First-principles data

Formula, Space group, Method, Mean interband ε″ (800–2500 nm)
rhombohedral CaNi12B6, R-3m, r²SCAN, 42
orthorhombic MoNiPt, Imm2, r²SCAN, 47
Ti10Ge3As3, P-62m, r²SCAN, 36
tetragonal YZrMn4Ge4, P4/mmm, r²SCAN, 30
tetragonal Sc6CoRu, I4/mmm, r²SCAN, 28
tetragonal YFe2B2, I4/mmm, r²SCAN, 28
orthorhombic NiRh4Ga3, Pmmm, r²SCAN, 32
tetragonal Ti10NiSnSb4, I422, r²SCAN, 40
BaSr2Au9, R-3m, r²SCAN, 43
monoclinic In5Te6, C2/m, r2SCAN+rVV10, 12
orthorhombic LaYNiIr, Amm2, r²SCAN, 30
tetragonal Ir5Sn6Bi, I4mm, r²SCAN, 24